Calculated properties

PtSb in P6_3/mmc, no. 194, with the lattice vectors of PtBi by DFT-PBE => Θ_D (elastic) 163.0 K
Ni2AlFe in P4/mmm by revPBE => DOS within ~0.2 eV of E_F 0.778 states/eV per atom, average electron speed at the Fermi level 3.199 10⁵ m/s, spin polarisation near the Fermi level -52.69 %, largest atomic spin magnetic moment 2.795 Bohr magnetons